First-principles data

chalcopyrite InGaSb2 | HSE | a-axis length 6.351 Å | cell parameter along the c axis 12.63 Å | density 5.580 g/cm^3 | mean nearest-neighbor separation 2.708 Å | minimum nearest-neighbour distance 2.668 Å
Ti2Ag in I4/mmm, Au_Ti center, 1 out of 18 | r²SCAN | a-axis length 2.895 Å | cell parameter along the c axis 12.20 Å | average distance from the impurity site to the 12 nearest atoms 2.884 Å | relative change in volume per atom -0.249 %
Hf4C2AsS in P-6m2 | r²SCAN | a-axis length 3.406 Å | cell parameter along the c axis 12.21 Å
LaCrF6 in Fm-3m, O_F center, 1 out of 24 | GGA-PBEsol | a-axis length 8.407 Å | average distance from the dopant site to its nearest neighbor 1.665 Å | relative change in volume per atom -0.520 %
RbZn2BO3Cl2 in R32, Cd_Zn center, Cd doping level: 25% | HSE | a-axis length 5.035 Å | cell parameter along the c axis 28.25 Å | average distance from the impurity site to the 3 nearest atoms 2.166 Å | relative change in volume per atom 3.948 %
PtAgCu2 in R-3m, Co_Pt center, Co doping level: 12.5% | r²SCAN | a-axis length 2.731 Å | cell parameter along the c axis 51.69 Å | average distance from the impurity site to the 12 nearest atoms 2.658 Å | relative change in volume per atom -0.839 %
CaPbS2 in P4/mmm | r²SCAN | a-axis length 4.145 Å | cell parameter along the c axis 5.852 Å | density 5.142 g/cm^3 | mean nearest-neighbor separation 2.926 Å | average distance between S and its 6 nearest neighbours 2.929 Å
InAlS2 in C2/m, N_S center (2-fold site), 1 out of 16 | r²SCAN | a-axis length 10.73 Å | lattice constant b 5.724 Å | cell parameter along the c axis 6.685 Å | average distance from the impurity site to the 2 nearest atoms 1.800 Å | relative change in volume per atom 0.351 %
Nb4AlC2As in P-6m2 | r²SCAN | a-axis length 3.229 Å | cell parameter along the c axis 12.86 Å
ZrTi2TaN4 in P2/m | r²SCAN | a-axis length 5.346 Å | lattice constant b 3.089 Å | cell parameter along the c axis 5.354 Å
laitakarite (Bi4Se3), Cd_Bi center (3-fold site), 1 out of 16 | r2SCAN+D3(BJ) | a-axis length 4.212 Å | cell parameter along the c axis 41.37 Å | average distance from the impurity site to the 3 nearest atoms 3.074 Å | relative change in volume per atom -1.096 %
Sc6WSb2 in P31m | r²SCAN | a-axis length 7.601 Å | cell parameter along the c axis 4.126 Å